{"formula": "Ag5 Cu5 Sn2", "sg": "Pmmm, #47", "xc": "r2SCAN meta-GGA", "density of states within about 0.4 eV of the Fermi energy [states/eV per atom]": 0.267}